Calculated properties

Within PBEsol on r2SCAN geometries, Y diffusion via vacancies in CTi [#225] (on Ti's site, paired with a vacancy of Ti) (remark: the same calculation in r2SCAN missed its lab check; an upper bound; a lower path may be missing) is found to have an activation energy of diffusion at a fixed vacancy concentration of 4.63 eV.
A substitutional N impurity at the O site adjacent to a substitutional In impurity at the Zn site in wurtzite OZn (charge +1, spin 1/2, about C1 symmetry, nucleus: Zn with 3 O at 1.95 to 1.99 Å and 1 N at 1.99 Å, 1.99 Å from the atom with the most spin) was studied in r2SCAN on HSE06 geometries (remark: the isotropic part lacks core polarization), where its isotropic ⁶⁷Zn hyperfine coupling a equals -17.4 MHz and its axial ⁶⁷Zn hyperfine coupling b (A∥ = a + 2b) equals 4.18 MHz.
Within DD-RSH-CAM, Hf on Sb's site in BiSbTe3 [P2/m] (an ordered alloy) (remark: a further charge may be stable; this method missed its lab check) is found to have a highest stable charge of 1 e and a lowest stable charge of 0.00 e.
A substitutional O impurity at the C site adjacent to a substitutional Be impurity at the Si site in 4H-CSi (in its lowest form at each charge) was studied in DD-r2SCAN (remark: not checked against measurements), where its lowest principal value of the elastic dipole (positive if it expands the crystal) (charge 0) equals -7.5 eV, its middle principal value of the elastic dipole (positive if it expands the crystal) (charge 0) equals -6.4 eV and its highest principal value of the elastic dipole (positive if it expands the crystal) (charge 0) equals 2.1 eV.
The O atom (of those within 4 Å) whose 1s level changes most at an O vacancy (charge 0) in a-Ga₂O₃ was studied in LAK with a full core hole on r2SCAN geometries (remark: such values missed their lab check; a learned potential made the glass; some sites include a lasting rearrangement of the glass), where its shift of the centroid of the O K-edge absorption (relative to the same atom without the defect, mean over 33 sites) equals -0.11 eV, its shift of the centroid of the O K-edge absorption (relative to the same atom without the defect, lowest of 33 sites) equals -0.59 eV, its shift of the centroid of the O K-edge absorption (relative to the same atom without the defect, highest of 33 sites) equals 0.28 eV, its scatter (1σ) of the shift of the centroid of the O K-edge absorption (over 33 sites) equals 0.20 eV and its shift of the centroid of the O K-edge absorption (relative to the same atom without the defect, mean over the 28 sites where it's bonded to 3 Ga) equals -0.10 eV.
Within r2SCAN, B on Be's site next to F on O's site in wurtzite BeO [P63mc] (charge 0, C1 symmetry) is found to have a bond length B-O (the shortest at the defect) of 1.463 Å, a mean distance from F to 3 Be neighbours (for the defect's F) of 1.697 Å and a net spin moment of 0 μB.
The reaction O-GeCl3* + NH3 → O-GeCl2(NH2)* + HCl (co-reactant's ligand exchange; following O-H* + GeCl4 → O-GeCl3* + HCl; the grafted Ge is bonded to one O of the surface) on α-cristobalite SiO2(101) with 4.9 single silanols per nm² (1.63 nm² cell) was studied in transition-state theory on rev-vdW-DF2//r2SCAN+rVV10 (remark: r2SCAN+rVV10 missed its lab check on barriers; the products lie above the transition state), where its log10 of the rate constant of crossing the barrier in s⁻¹ (from the adsorbed state, 300 °C) equals 8.1 and its log10 of the rate constant of crossing the barrier in s⁻¹ (from the adsorbed state, 400 °C) equals 8.7.
[La(HSO₄)(H₂O)₇]²⁺ dissolved in water (square antiprismatic, singlet, ligand bound by 1 sulfuryl O, protonated at sulfuryl O; ligand, in any protonation state: sulfate) was studied in B3LYP-D4/C-PCM with no outer waters, where its bond length from La to the ligand's sulfuryl O equals 2.576 Å, its shortest bond length from La to water equals 2.601 Å and its longest bond length from La to water equals 2.738 Å.
Pd grain-boundary diffusion in the (101̄2)[12̄10] symmetric tilt GB of HCP Ru was studied in RPBE (remark: the same calculation in r2SCAN missed its lab check), where its activation energy including any defect formation (along [1-210]) equals 3.57 eV, its activation energy including any defect formation (along [10-1-1]) equals 3.94 eV, its activation energy in the easiest direction minus the bulk's equals -1.06 eV and its activation energy in the easiest direction minus the bulk's, plus the segregation energy equals -1.38 eV.
An O atom (bonded to 3 Ga; 2.64 Å from the defect) (the higher in coupling of 2 such) at an O vacancy with one H 4.0 Å away (charge +1; as H on metal; the missing O was bonded to 3 Ga; the metals nearest to the vacant site are Ga at 1.7 Å, Ga at 2.1 Å, Ga at 2.4 Å, Ga at 3.0 Å and Ga at 3.4 Å) in amorphous Ga-Zn-O with Ga:Zn = 5:1 was studied in HSE06 on r2SCAN geometries (remark: such values missed their lab check; a learned potential made the glass; includes a lasting rearrangement of the glass), where its quadrupole coupling C_Q of ¹⁷O equals 5.30 MHz.
Within DD-PBE0 on HSE06 geometries, a substitutional Ti impurity at the Mg site adjacent to a substitutional Sc impurity at the Mg site in rock-salt MgO (charge +1, spin 1, about C2v symmetry, nucleus: O with 1 Sc at 2.13 Å and 5 Mg at 2.13 Å, 4.65 Å from the atom with the most spin, mean of 2 alike) is found to have an isotropic ¹⁷O hyperfine coupling a of -0.09 MHz, an axial ¹⁷O hyperfine coupling b (A∥ = a + 2b) of -0.28 MHz, a quadrupole coupling eQVzz/h of ¹⁷O of -0.16 MHz and a net spin on the atom (in its Voronoi cell) of 0.004 electrons.
a slab model of the tetragonal HfO₂ (112) surface (P42/nmc, free-standing, 8 cation layers) (indexed on a 3.6 × 3.6 × 5.2 Å cell, with 3 HF taken up on each face per 36 Å² cell) was studied in LDA on r2SCAN+rVV10 geometries (remark: not checked against measurements; the bare film is only metastable; it may have no barrier to the lower form; only metastable), where its energy change from the bare film (per HF taken up, negative if favorable) equals -2.299 eV.